Relaxed structures from a DFT study of As on O's site at the threading mixed (a+c) dislocation in ZnO (P63mc)

They can include metastable forms and reference structures, such as a clean host or a free molecule. Learned potentials proposed many of the starting structures, and made any amorphous part.

The defect in the dipole's cell (AsO335Zn336, charge +2, net moment 1 μB), relaxed in r2SCAN:
672
Lattice="19.4025 -19.5811 2.2742 19.1206 19.5811 -3.3933 0 0 10.4225" pbc="T T T"
O 21.9 9.296 -1.965
O 17.116 12.101 -1.974
O 23.558 12.12 -1.989
O 20.355 12.099 -1.909
Zn 28.358 7.488 -1.772
O 18.97 14.904 -1.776
O 22.169 14.917 -1.801
O 15.754 15.013 -1.793
Zn 13.838 10.206 -1.658
Zn 26.73 10.248 -1.621
O 20.923 17.711 -1.559
O 17.735 17.748 -1.503
Zn 26.889 4.745 -1.367
Zn 25.158 7.483 -1.433
Zn 17.039 10.189 -1.411
Zn 23.523 10.254 -1.391
Zn 15.504 13.058 -1.411
Zn 25.191 13.054 -1.407
Zn 18.701 7.404 -1.318
Zn 21.956 7.451 -1.289
Zn 20.292 10.216 -1.321
Zn 18.743 13.004 -1.259
Zn 21.979 13.031 -1.269
Zn 23.735 4.684 -1.159
Zn 20.516 4.659 -1.123
Zn 17.425 15.849 -1.067
Zn 20.592 15.823 -1.075
Zn 28.894 2.108 -1.018
Zn 35.828 1.002 -0.869
Zn 32.511 1.337 -0.876
Zn 22.546 1.904 -0.858
Zn 25.735 1.937 -0.92
Zn 19.38 18.643 -0.808
Zn 30.625 -0.514 -0.663
Zn 24.475 -0.875 -0.551
O 11.658 1.887 -0.554
O 32.922 4.78 -0.646
Zn 27.599 -0.777 -0.541
O 8.465 1.94 -0.526
Zn 34.602 3.778 -0.378
O 7.231 4.7 -0.296
As 31.996 -4.11 -0.23
Zn 26.467 -3.649 -0.207
Zn 29.635 -3.459 -0.157
Zn 13.011 0.552 -0.24
O 10.561 4.619 -0.142
O 9.032 7.462 -0.102
Zn 6.869 0.927 0.012
Zn 10.04 0.87 -0.015
O 29.865 4.782 0.031
O 10.692 10.292 0.032
Zn 17.012 -3.75 0.119
Zn 3.682 0.917 0.054
Zn 5.6 3.731 0.247
O 12.31 7.376 0.156
O 28.256 7.536 0.193
Zn 8.845 3.705 0.297
O 13.962 4.398 0.333
O 13.872 10.284 0.332
O 26.654 10.297 0.346
Zn 7.36 6.528 0.423
Zn 12.133 3.556 0.498
Zn 31.577 4.075 0.463
O 15.474 7.349 0.477
O 25.116 7.485 0.534
Zn 31.602 -6.647 0.564
O 12.333 -4.736 0.614
O 26.857 4.705 0.599
Zn 10.596 6.449 0.591
Zn 29.928 6.653 0.622
O 17.057 10.219 0.577
O 23.479 10.285 0.582
O 15.529 13.097 0.574
O 25.118 13.117 0.566
Zn 15.565 -6.58 0.663
O 18.721 7.399 0.668
O 21.948 7.445 0.687
O 20.278 10.244 0.658
O 18.723 13.062 0.726
O 21.932 13.085 0.709
O 10.734 -7.499 0.785
O 17.252 4.543 0.757
O 23.745 4.643 0.815
Zn 12.228 9.25 0.789
Zn 28.326 9.391 0.808
O 20.534 4.618 0.861
Zn 13.829 6.304 0.925
O 17.331 15.908 0.917
O 20.521 15.888 0.905
Zn 14.034 -3.934 1.018
O 28.996 1.971 0.956
Zn 13.849 12.142 0.975
O 34.005 -1.604 1.066
O 35.818 1.064 1.112
O 32.602 1.338 1.101
O 19.376 1.826 1.136
O 22.586 1.844 1.124
O 25.803 1.851 1.062
Zn 26.77 6.6 1.08
Zn 15.413 9.23 1.079
Zn 25.122 9.351 1.123
O 7.588 -7.475 1.177
Zn 12.412 -6.595 1.202
O 9.296 -4.696 1.195
O 16.167 1.714 1.157
Zn 28.488 3.849 1.169
Zn 17.084 6.454 1.244
O 19.285 18.695 1.167
O 30.651 -0.582 1.268
Zn 15.585 3.613 1.335
Zn 23.58 6.536 1.312
Zn 18.672 9.276 1.257
Zn 21.915 9.319 1.272
Zn 17.108 12.059 1.254
Zn 20.355 12.091 1.322
Zn 23.573 12.126 1.251
Zn 10.811 -9.345 1.392
Zn 33.746 -3.522 1.359
O 24.535 -0.953 1.426
O 27.707 -0.923 1.421
Zn 20.352 6.514 1.364
Zn 15.757 14.855 1.372
Zn 22.157 14.897 1.443
O 6.213 -4.644 1.468
O 11.334 -1.954 1.494
O 14.922 -1.378 1.526
O 18.114 -1.024 1.526
O 21.331 -0.962 1.46
Zn 18.902 3.717 1.533
Zn 25.365 3.742 1.465
Zn 18.95 14.868 1.48
O 8.18 -1.829 1.647
Zn 35.734 -0.805 1.642
Zn 22.16 3.732 1.559
O 34.527 3.887 1.577
Zn 9.248 -6.578 1.691
Zn 10.944 -3.841 1.744
O 23.334 -3.748 1.74
O 12.97 0.584 1.712
Zn 20.907 17.676 1.68
O 20.118 -3.76 1.826
O 26.597 -3.741 1.772
O 4.991 -1.839 1.761
Zn 32.488 -0.569 1.771
Zn 24.208 0.959 1.831
Zn 27.464 1.022 1.778
Zn 30.727 1.603 1.847
Zn 17.745 17.662 1.775
O 29.973 -3.687 1.927
Zn 17.821 0.9 1.899
Zn 20.992 0.945 1.867
Zn 34.249 1.985 1.902
O 23.371 -14.88 1.965
O 21.894 -6.546 2
O 25.138 -6.535 1.963
O 3.697 0.961 2.033
O 6.894 0.981 1.989
O 10.058 0.951 1.955
O 20.16 -14.874 2.062
O 21.907 -12.108 2.11
O 25.152 -12.098 2.069
O 23.568 -9.323 2.076
O 26.831 -9.305 2.116
O 28.41 -6.492 2.085
O 16.953 -3.887 2.078
Zn 7.836 -3.717 2.082
Zn 29.38 -1.729 2.134
Zn 14.853 0.624 2.079
O 20.335 -9.342 2.194
O 18.682 -6.594 2.201
Zn 4.662 -3.725 2.243
Zn 19.752 -1.86 2.239
Zn 22.941 -1.848 2.171
Zn 26.135 -1.83 2.164
O 5.617 3.779 2.229
O 16.984 -14.832 2.29
O 18.691 -12.092 2.296
Zn 16.579 -1.977 2.344
Zn 13.053 -1.467 2.316
Zn 9.841 -0.975 2.331
O 31.376 3.684 2.292
O 8.886 3.779 2.285
Zn 19.895 -18.681 2.41
Zn 24.949 -4.632 2.448
Zn 6.616 -0.922 2.432
O 7.377 6.568 2.402
O 17.108 -9.33 2.475
O 31.671 -6.363 2.51
Zn 21.743 -4.647 2.488
Zn 28.242 -4.567 2.519
Zn 3.42 -0.933 2.511
O 12.217 3.672 2.5
Zn 21.788 -15.867 2.57
O 15.488 -12.073 2.636
Zn 23.519 -7.442 2.643
O 15.477 -6.547 2.627
Zn 33.056 4.664 2.628
O 10.638 6.497 2.576
O 29.85 6.537 2.588
Zn 18.613 -15.856 2.72
Zn 23.539 -13.053 2.676
Zn 25.189 -10.24 2.713
Zn 26.746 -7.416 2.678
Zn 18.615 -4.696 2.677
Zn 11.742 1.733 2.669
Zn 5.311 1.884 2.716
Zn 8.509 1.87 2.709
Zn 20.333 -13.054 2.789
Zn 21.976 -10.257 2.76
Zn 28.417 -10.256 2.815
Zn 20.337 -7.469 2.77
Zn 2.124 1.871 2.776
O 12.271 9.27 2.784
O 28.253 9.321 2.773
O 13.911 -9.308 2.897
Zn 29.957 -7.411 2.896
O 13.835 -3.663 2.869
Zn 7.247 4.664 2.931
O 13.883 6.316 2.927
Zn 17.155 -13.025 3.05
Zn 18.775 -10.247 2.959
Zn 31.556 -4.437 3.035
O 26.699 6.516 3.048
O 13.894 12.147 2.969
O 12.309 -12.05 3.114
Zn 17.153 -7.463 3.071
O 28.366 3.696 3.138
Zn 10.542 4.565 3.072
Zn 8.994 7.436 3.119
O 15.451 9.228 3.074
O 25.077 9.312 3.091
O 12.322 -6.506 3.17
Zn 15.491 -4.657 3.17
O 17.118 6.424 3.233
O 18.68 9.273 3.24
O 21.897 9.299 3.247
O 17.102 12.097 3.244
O 23.551 12.125 3.223
Zn 15.589 -10.231 3.312
O 33.465 -3.586 3.306
O 15.649 3.542 3.341
Zn 30.033 4.725 3.284
O 20.345 6.475 3.343
O 23.539 6.481 3.285
Zn 10.615 10.244 3.262
O 20.345 12.106 3.301
O 10.724 -9.282 3.359
O 25.294 3.657 3.436
Zn 12.242 7.343 3.366
Zn 28.352 7.494 3.441
O 15.623 14.941 3.369
O 22.137 14.925 3.419
Zn 13.997 -12.962 3.49
Zn 13.995 -7.462 3.538
O 18.91 3.654 3.522
O 22.128 3.662 3.539
Zn 13.845 4.383 3.514
O 18.892 14.915 3.463
O 35.584 -0.803 3.592
Zn 13.822 10.221 3.564
Zn 26.727 10.252 3.591
O 9.155 -6.502 3.658
O 10.798 -3.702 3.707
O 32.448 -0.599 3.718
Zn 15.418 7.321 3.692
O 17.672 17.702 3.747
O 20.887 17.712 3.659
Zn 12.402 -10.204 3.764
O 20.95 0.867 3.845
O 24.146 0.872 3.811
O 27.376 0.928 3.76
O 30.648 1.362 3.815
Zn 26.886 4.744 3.845
Zn 25.156 7.484 3.778
Zn 17.033 10.182 3.803
Zn 23.52 10.257 3.821
Zn 15.473 13.017 3.837
Zn 25.186 13.057 3.806
Zn 12.505 -4.673 3.865
O 17.781 0.829 3.874
O 34.236 2.085 3.881
Zn 18.701 7.403 3.895
Zn 21.955 7.452 3.922
Zn 20.288 10.22 3.891
Zn 21.971 13.034 3.946
Zn 10.834 -7.446 4.033
O 14.772 0.574 4.038
Zn 17.215 4.589 3.967
Zn 18.73 13.002 3.955
O 7.734 -3.632 4.052
O 22.898 -1.92 4.147
O 26.101 -1.912 4.138
O 29.298 -1.837 4.111
Zn 33.946 -1.681 4.078
Zn 20.517 4.658 4.089
Zn 23.736 4.682 4.05
Zn 17.271 15.806 4.15
Zn 20.542 15.822 4.134
O 4.583 -3.655 4.219
O 19.702 -1.936 4.215
Zn 28.895 2.111 4.203
O 16.58 -2.105 4.319
O 12.96 -1.324 4.278
O 9.74 -0.88 4.315
Zn 25.744 1.926 4.285
O 19.894 -18.624 4.391
Zn 7.632 -7.455 4.424
Zn 9.332 -4.72 4.446
O 24.911 -4.68 4.427
O 6.528 -0.844 4.41
Zn 35.811 0.997 4.378
Zn 32.555 1.31 4.395
Zn 16.15 1.845 4.368
Zn 19.353 1.897 4.362
Zn 22.551 1.901 4.352
Zn 19.317 18.626 4.405
O 21.787 -15.822 4.548
O 21.68 -4.696 4.461
O 28.213 -4.626 4.515
O 3.338 -0.868 4.487
Zn 30.631 -0.502 4.534
O 23.492 -7.456 4.619
O 18.516 -4.761 4.642
Zn 27.644 -0.813 4.637
O 32.923 4.783 4.576
O 18.586 -15.799 4.692
O 23.534 -13.019 4.652
O 21.945 -10.245 4.732
O 25.189 -10.223 4.691
O 20.272 -7.488 4.738
O 26.761 -7.426 4.663
Zn 6.211 -4.66 4.712
Zn 11.252 -2.079 4.738
Zn 21.303 -0.891 4.689
Zn 24.49 -0.882 4.659
O 5.256 1.938 4.692
O 8.466 1.94 4.685
O 11.659 1.886 4.658
O 20.302 -13.022 4.76
O 28.441 -10.242 4.799
Zn 14.888 -1.305 4.759
Zn 18.094 -0.915 4.751
O 2.055 1.918 4.75
Zn 34.608 3.786 4.833
O 18.714 -10.244 4.926
O 30.007 -7.432 4.875
Zn 8.144 -1.88 4.88
O 7.23 4.696 4.915
O 17.093 -12.992 5.014
O 17.055 -7.508 5.036
Zn 23.29 -3.684 4.966
Zn 26.505 -3.669 4.973
Zn 4.967 -1.874 4.998
Zn 13.012 0.552 4.971
O 15.329 -4.771 5.123
Zn 20.11 -3.68 5.059
Zn 29.694 -3.496 5.116
O 10.562 4.617 5.07
O 9.028 7.453 5.109
Zn 18.361 -17.679 5.179
Zn 23.414 -14.908 5.201
Zn 21.89 -6.494 5.236
Zn 25.099 -6.491 5.197
O 31.558 -4.51 5.161
Zn 6.87 0.928 5.224
Zn 10.041 0.87 5.197
O 29.858 4.788 5.247
Zn 20.23 -14.902 5.307
Zn 25.152 -12.103 5.301
O 15.497 -10.266 5.276
Zn 23.565 -9.3 5.311
Zn 26.793 -9.294 5.339
Zn 28.329 -6.446 5.321
Zn 17.013 -3.75 5.33
Zn 3.683 0.919 5.268
O 10.674 10.272 5.254
Zn 21.941 -12.109 5.35
Zn 20.367 -9.315 5.436
Zn 18.716 -6.538 5.446
O 12.31 7.375 5.367
O 28.255 7.539 5.405
Zn 17.084 -14.869 5.538
O 13.882 -13.043 5.452
Zn 18.758 -12.098 5.541
O 13.882 -7.517 5.501
Zn 5.599 3.73 5.46
Zn 8.846 3.704 5.509
O 13.962 4.399 5.544
Zn 31.587 -6.554 5.574
Zn 33.309 -3.728 5.573
Zn 7.356 6.523 5.635
O 13.864 10.3 5.556
O 26.652 10.299 5.558
O 12.308 -10.264 5.728
Zn 17.171 -9.336 5.72
Zn 12.134 3.556 5.71
Zn 31.566 4.069 5.666
O 15.472 7.355 5.689
O 25.115 7.487 5.745
O 12.332 -4.733 5.826
O 26.856 4.707 5.811
Zn 10.597 6.448 5.801
Zn 29.927 6.658 5.838
O 17.05 10.236 5.789
O 23.476 10.287 5.793
O 15.484 13.133 5.825
O 25.114 13.117 5.777
Zn 15.569 -12.117 5.883
Zn 15.564 -6.577 5.874
O 18.717 7.408 5.88
O 21.945 7.45 5.898
O 20.273 10.251 5.869
O 18.707 13.065 5.936
O 21.924 13.086 5.921
O 10.732 -7.495 5.997
O 17.25 4.547 5.968
O 23.739 4.65 6.024
Zn 12.227 9.249 5.996
Zn 28.325 9.394 6.02
Zn 13.995 -9.348 6.144
O 33.831 -1.896 6.102
O 20.53 4.623 6.072
Zn 13.83 6.305 6.136
O 17.212 15.891 6.138
O 20.484 15.888 6.114
Zn 14.033 -3.929 6.229
O 28.99 1.969 6.174
Zn 13.784 12.178 6.178
O 35.782 0.959 6.349
O 19.371 1.829 6.347
O 22.577 1.849 6.333
O 25.784 1.865 6.266
Zn 26.768 6.602 6.29
Zn 15.408 9.242 6.283
Zn 25.119 9.354 6.334
Zn 12.409 -12.097 6.36
O 7.584 -7.472 6.388
Zn 12.411 -6.592 6.413
O 9.291 -4.693 6.407
O 32.625 1.236 6.36
O 16.165 1.715 6.368
Zn 28.487 3.849 6.384
O 19.268 18.691 6.38
O 30.631 -0.592 6.473
Zn 15.585 3.615 6.547
Zn 17.082 6.458 6.454
Zn 23.576 6.542 6.523
Zn 18.663 9.288 6.467
Zn 21.909 9.325 6.483
Zn 17.078 12.086 6.459
Zn 20.341 12.1 6.535
Zn 23.566 12.13 6.463
Zn 10.808 -9.341 6.604
O 24.511 -0.945 6.635
O 27.651 -0.889 6.602
Zn 20.348 6.519 6.574
Zn 15.576 14.925 6.631
Zn 22.132 14.904 6.647
O 6.199 -4.64 6.682
O 11.329 -1.953 6.706
O 14.918 -1.379 6.737
O 18.108 -1.022 6.737
O 21.319 -0.959 6.669
Zn 35.509 -0.957 6.749
Zn 18.9 3.72 6.744
Zn 25.358 3.753 6.674
Zn 18.887 14.883 6.664
Zn 22.156 3.737 6.77
O 34.533 3.852 6.789
Zn 9.245 -6.576 6.902
O 23.307 -3.745 6.947
O 8.172 -1.827 6.86
Zn 32.491 -0.725 6.928
O 12.968 0.585 6.923
Zn 17.707 17.663 6.934
Zn 20.893 17.675 6.883
Zn 10.94 -3.84 6.956
O 20.108 -3.759 7.036
O 26.53 -3.731 6.961
O 4.974 -1.838 6.976
Zn 24.198 0.966 7.042
Zn 27.437 1.044 6.982
Zn 30.729 1.532 7.027
O 18.281 -17.639 7.15
O 29.722 -3.594 7.093
Zn 17.818 0.901 7.11
Zn 20.986 0.948 7.078
Zn 34.252 1.951 7.118
O 23.371 -14.881 7.176
O 21.89 -6.547 7.211
O 25.13 -6.536 7.178
O 3.687 0.958 7.247
O 6.889 0.981 7.201
O 10.055 0.952 7.167
O 20.161 -14.875 7.276
O 21.907 -12.109 7.322
O 25.151 -12.101 7.281
O 23.565 -9.326 7.287
O 26.825 -9.312 7.324
O 28.397 -6.484 7.312
O 16.949 -3.886 7.289
Zn 7.827 -3.716 7.294
Zn 14.851 0.625 7.29
O 20.335 -9.342 7.405
O 18.68 -6.594 7.412
Zn 22.925 -1.847 7.382
Zn 26.108 -1.823 7.37
Zn 29.296 -1.64 7.359
O 5.614 3.778 7.442
O 16.99 -14.825 7.502
O 18.693 -12.09 7.508
Zn 31.313 -4.543 7.516
Zn 4.643 -3.724 7.456
Zn 19.744 -1.859 7.451
Zn 13.049 -1.464 7.527
Zn 9.834 -0.975 7.542
O 31.389 3.656 7.492
O 8.884 3.78 7.497
Zn 19.895 -18.678 7.625
O 31.621 -6.452 7.585
Zn 16.575 -1.977 7.556
Zn 6.605 -0.922 7.643
O 7.376 6.569 7.615
O 17.108 -9.33 7.686
Zn 21.726 -4.649 7.701
Zn 24.908 -4.635 7.659
Zn 3.393 -0.936 7.721
O 12.216 3.673 7.712
Zn 21.789 -15.867 7.784
O 15.488 -12.071 7.847
O 15.476 -6.547 7.838
Zn 28.108 -4.578 7.759
Zn 33.061 4.649 7.828
O 10.637 6.499 7.787
O 29.857 6.526 7.802
Zn 18.613 -15.856 7.935
Zn 23.537 -13.055 7.888
Zn 25.183 -10.244 7.924
Zn 23.512 -7.446 7.856
Zn 26.735 -7.428 7.888
Zn 18.608 -4.696 7.889
Zn 11.739 1.734 7.88
Zn 5.303 1.882 7.927
Zn 8.505 1.87 7.92
Zn 20.332 -13.054 8.002
Zn 21.974 -10.259 7.972
Zn 28.404 -10.269 8.027
Zn 20.334 -7.47 7.982
Zn 2.107 1.862 7.986
O 12.276 9.27 7.994
O 28.257 9.316 7.985
O 13.91 -9.308 8.109
Zn 29.958 -7.429 8.098
O 13.833 -3.663 8.082
Zn 7.244 4.664 8.143
O 13.884 6.316 8.139
Zn 18.774 -10.245 8.171
O 13.898 12.154 8.198
Zn 17.157 -13.02 8.262
O 12.307 -12.048 8.326
Zn 17.151 -7.463 8.282
Zn 10.541 4.566 8.283
O 26.701 6.517 8.258
Zn 8.993 7.436 8.332
O 15.464 9.225 8.28
O 25.081 9.311 8.302
O 12.321 -6.506 8.381
Zn 15.488 -4.658 8.382
O 28.37 3.7 8.351
O 17.119 6.422 8.443
Zn 15.589 -10.23 8.524
Zn 30.051 4.707 8.489
O 23.54 6.483 8.496
O 18.682 9.272 8.45
Zn 10.617 10.238 8.466
O 10.723 -9.28 8.57
O 15.649 3.542 8.553
O 25.294 3.664 8.647
O 20.346 6.475 8.554
Zn 12.242 7.341 8.578
Zn 13.996 -12.957 8.703
Zn 13.993 -7.461 8.749
O 32.964 -4 8.654
O 35.547 -0.806 8.733
O 18.91 3.654 8.733
O 22.127 3.665 8.75
Zn 13.844 4.383 8.726
O 9.154 -6.502 8.869
O 10.795 -3.701 8.918
O 32.428 -0.658 8.896
Zn 15.422 7.318 8.902
Zn 12.401 -10.202 8.976
O 24.142 0.879 9.024
O 27.36 0.944 8.969
O 30.63 1.331 8.999
Zn 12.502 -4.673 9.076
O 17.78 0.83 9.086
O 20.948 0.869 9.057
O 34.228 2.068 9.098
Zn 10.832 -7.445 9.245
O 14.771 0.574 9.25
Zn 17.215 4.588 9.179
O 7.728 -3.632 9.264
O 26.085 -1.904 9.35
O 29.228 -1.775 9.329
O 4.569 -3.656 9.431
O 19.7 -1.936 9.428
O 22.891 -1.921 9.36
O 16.578 -2.106 9.53
O 12.959 -1.323 9.489
O 9.738 -0.88 9.527
O 19.88 -18.644 9.603
Zn 7.628 -7.453 9.636
O 24.902 -4.68 9.641
Zn 33.973 -1.399 9.591
O 6.524 -0.845 9.621
Zn 16.149 1.845 9.579
Zn 19.351 1.898 9.574
Zn 9.328 -4.719 9.656
O 21.676 -4.698 9.675
O 3.329 -0.87 9.697
O 21.78 -15.83 9.762
O 23.495 -7.459 9.832
O 28.169 -4.611 9.756
O 18.575 -15.834 9.906
O 23.531 -13.022 9.865
O 21.943 -10.25 9.944
O 25.19 -10.223 9.903
O 20.273 -7.491 9.95
O 26.771 -7.426 9.872
O 18.515 -4.762 9.855
Zn 6.201 -4.658 9.922
Zn 11.25 -2.078 9.949
Zn 21.297 -0.889 9.902
O 5.255 1.939 9.903
O 20.297 -13.035 9.973
O 28.44 -10.237 10.013
Zn 14.886 -1.305 9.97
Zn 18.091 -0.914 9.963
O 2.054 1.916 9.961
O 18.714 -10.25 10.138
O 30.056 -7.407 10.108
Zn 8.14 -1.88 10.091
O 17.092 -13.007 10.226
O 17.056 -7.511 10.248
Zn 23.28 -3.683 10.183
Zn 4.96 -1.874 10.205
O 15.331 -4.774 10.335
Zn 20.107 -3.68 10.273
Zn 18.322 -17.727 10.372
Zn 23.407 -14.911 10.412
Zn 21.891 -6.497 10.448
Zn 25.103 -6.493 10.406
Zn 20.216 -14.918 10.515
Zn 25.149 -12.104 10.513
O 15.498 -10.272 10.488
Zn 23.563 -9.302 10.524
Zn 28.341 -6.448 10.526
Zn 21.936 -12.115 10.561
Zn 20.366 -9.318 10.649
Zn 26.79 -9.292 10.556
Zn 17.083 -14.885 10.749
O 13.886 -13.054 10.663
O 13.884 -7.52 10.713
Zn 18.716 -6.54 10.657
Zn 18.756 -12.105 10.753
O 12.311 -10.27 10.94
Zn 17.171 -9.339 10.932
Zn 15.571 -12.123 11.094
Zn 13.996 -9.352 11.355
Zn 12.414 -12.104 11.572
O 18.289 -17.637 12.345
